{"formula": "InGaZnO₄ (amorphous, low density, 5.24 g/cm³)", "case": "In atom (bonded to 5 O; 3.87 Å from the defect) at interstitial H (charge +1; as a hydroxyl; nearest metals In at 2.6 Å, Zn at 2.7 Å, Zn at 2.7 Å, Zn at 2.7 Å and Ga at 3.3 Å)", "xc": "HSE06 on r2SCAN geometries", "remark": "such values missed their lab check, which had only other elements; a learned potential made the glass", "QCC C_Q for In-115 [MHz]": -251}